DFT results

compound, symmetry, functional, remark, result
CaCoF5, "C2/m, no. 12", r2SCAN, doubtful, mh* (harmonic average over directions) 8.277 m_e
AgCu3Zn4, "P4/mmm, no. 123", r2SCAN, -, cell volume per atom 13 A^3/atom
ordered Li4Sn0.5Ge0.5O4, "Amm2, no. 38", DD-RSH-CAM, -, calculated lowest direct band-gap energy E_dir 7.129 eV; 50th-percentile optical transition energy 13.99 eV
Pb4Cd2Se5Te, P-3m1, rVV10, -, mh* (harmonic average over directions) 0.229 m_e